First-principles data

1. Ge6STe5 in P1, +1% biaxial strain in the (001) plane: HSE06@PBE calculated direct band gap 0.871 eV
2. orthorhombic ordered SrHf0.5Ti0.5O3 in Pmm2: MACE-MPA-0 (machine-learned potential) cell volume per atom 13 Å3/atom